Relaxed structures from a DFT study of the gas-phase reaction MoH2Cp2 + SiCl(OSiH3)3 → MoHCp2Cl + SiH(OSiH3)3; second reactant: a molecular model of a chloride, surface modeled: silica

They can include metastable forms and fragments. Learned potentials proposed many of the starting structures.

The reactants' complex (10 C, 1 Cl, 21 H, 1 Mo, 3 O and 4 Si atoms, singlet), relaxed in ωB97X-D3(BJ):
40
pbc="F F F"
Mo 1.304 -0.418 -1.215
C 0.789 -2.248 0.1
H 0.162 -2.181 0.986
C 2.201 -2.061 0.054
H 2.852 -1.886 0.908
C 2.601 -2.223 -1.314
H 3.624 -2.185 -1.683
C 1.436 -2.496 -2.105
H 1.404 -2.703 -3.173
C 0.325 -2.516 -1.214
H -0.711 -2.697 -1.492
C 0.942 1.612 -2.26
H -0.026 1.919 -2.65
C 1.931 0.867 -2.967
H 1.873 0.553 -4.007
C 3.035 0.682 -2.07
H 3.973 0.188 -2.314
C 2.718 1.301 -0.814
H 3.359 1.37 0.062
C 1.422 1.877 -0.951
H 0.88 2.417 -0.178
H -0.263 -0.329 -1.784
H 0.413 0.068 0.107
Si -3.065 -0.345 -1.126
H -2.721 -1.57 -1.881
H -2.57 0.864 -1.822
H -4.545 -0.256 -1.005
O -2.428 -0.469 0.388
Si -2.124 0.491 1.638
Cl -1.791 2.41 0.978
O -0.845 -0.011 2.471
Si 0.686 0.413 2.901
H 1.149 1.614 2.17
H 1.592 -0.733 2.666
H 0.67 0.715 4.356
O -3.42 0.543 2.601
Si -4.061 1.621 3.668
H -4.83 2.658 2.938
H -2.977 2.268 4.451
H -4.962 0.874 4.578

The reactants' complex (10 C, 1 Cl, 21 H, 1 Mo, 3 O and 4 Si atoms, singlet), relaxed in ωB97X-D3(BJ):
40
pbc="F F F"
Mo 1.421 -0.232 -1.125
C 0.448 -2.321 -0.916
H -0.331 -2.547 -0.193
C 1.851 -2.409 -0.686
H 2.328 -2.762 0.226
C 2.5 -2.012 -1.903
H 3.575 -2.011 -2.077
C 1.497 -1.668 -2.869
H 1.66 -1.365 -3.902
C 0.232 -1.869 -2.244
H -0.741 -1.695 -2.699
C 2.886 0.812 0.245
H 3.318 0.356 1.133
C 1.722 1.634 0.205
H 1.076 1.871 1.048
C 1.529 2.081 -1.128
H 0.716 2.719 -1.467
C 2.564 1.543 -1.945
H 2.707 1.737 -3.006
C 3.411 0.764 -1.089
H 4.322 0.252 -1.393
H 0.034 0.413 -1.795
H 0.317 -0.24 0.124
Si -2.485 1.73 -1.324
H -1.555 2.653 -2.012
H -3.841 2.342 -1.306
H -2.557 0.429 -2.026
O -1.98 1.546 0.233
Si -2.236 0.549 1.465
Cl -2.768 -1.308 0.763
O -3.479 1.093 2.344
Si -4.518 0.423 3.431
H -5.661 -0.199 2.718
H -5.007 1.503 4.319
H -3.814 -0.611 4.233
O -0.932 0.41 2.395
Si 0.198 -0.669 2.913
H 0.108 -1.952 2.182
H -0.06 -0.921 4.355
H 1.543 -0.07 2.771

The reactants' complex (10 C, 1 Cl, 21 H, 1 Mo, 3 O and 4 Si atoms, singlet), relaxed in ωB97X-D3(BJ):
40
pbc="F F F"
Mo 0.875 -0.262 -1.232
C 1.653 -2.128 -0.219
H 2.201 -2.106 0.719
C 2.18 -2.028 -1.548
H 3.234 -1.945 -1.806
C 1.095 -2.124 -2.483
H 1.166 -2.108 -3.569
C -0.098 -2.308 -1.728
H -1.103 -2.416 -2.13
C 0.246 -2.305 -0.352
H -0.454 -2.386 0.479
C 2.703 0.855 -1.823
H 3.649 0.361 -2.033
C 2.295 1.369 -0.549
H 2.846 1.33 0.388
C 1.036 2.006 -0.752
H 0.435 2.486 0.018
C 0.656 1.873 -2.11
H -0.267 2.249 -2.546
C 1.682 1.152 -2.788
H 1.703 0.921 -3.852
H -0.598 -0.07 -1.967
H -0.058 -0.011 0.218
Si -3.145 0.517 -0.804
H -4.485 0.726 -0.197
H -2.935 -0.948 -0.967
H -3.138 1.137 -2.158
O -1.975 1.219 0.089
Si -1.067 0.582 1.335
Cl 0.562 -0.459 2.571
O -2.196 -0.452 1.914
Si -2.309 -1.599 3.091
H -3.745 -1.983 3.136
H -1.908 -1.087 4.421
H -1.521 -2.806 2.736
O -0.73 2.002 2.062
Si 0.181 2.527 3.33
H 1.63 2.444 3.019
H -0.128 1.811 4.589
H -0.169 3.962 3.5
